Simulation summary

compound & case & functional & remark & result \\
\hline
nitrogen-vacancy–hydrogen complex near the interface of Si$_{3}$N$_{4}$-capped polar Al$_{0.25}$Ga$_{0.75}$N & interface 1: metal-face Al$_{0.25}$Ga$_{0.75}$N(0001)/Si$_{3}$N$_{4}$, 1.4 Å into Al$_{0.25}$Ga$_{0.75}$N & TASK & one site in one model; the passivant doesn't stay bonded at the defect; its depth differs with its charge; the same calculation in HSE06 missed its lab check & +2/+1 trap level above the Al$_{0.25}$Ga$_{0.75}$N valence band edge 2.32 eV; +1/0 trap level above the Al$_{0.25}$Ga$_{0.75}$N valence band edge 2.16 eV \\
O interstitial near SiO$_{2}$ on both polar faces of Al$_{0.25}$Ga$_{0.75}$N & 0.3 Å into the amorphous SiO2 from interface 2, the N face, (000-1), of Al0.25Ga0.75N against SiO2, bonded to 1 Ga + 1 O + 1 Si at charge +2, bonded to 1 Ga + 1 Si at charge -2 & hybrid DFT (HSE06) & one site in one model; the defect moves or rebonds away from this site; this method missed its lab check & +1/0 trap level above the Al$_{0.25}$Ga$_{0.75}$N valence band edge 0.09 eV; (+1/0) charge transition level below the CBM of Al$_{0.25}$Ga$_{0.75}$N 3.62 eV; (+1/0) charge transition level above the a-SiO$_{2}$ VBM 0.95 eV; E$_{c}$ − E(+1/0), amorphous SiO$_{2}$ 6.53 eV \\
an O vacancy with 2 N in place of 2 O beside it near the interface of Al2O3 on Al0.25Ga0.75N(0001) & 0.8 Å into the amorphous Al2O3 from interface 1, the Ga face, (0001), of Al0.25Ga0.75N against Al2O3 & TASK & one site in one model; the same calculation in HSE06 missed its lab check & 0/-2 trap level above the Al$_{0.25}$Ga$_{0.75}$N valence band edge 3.13 eV \\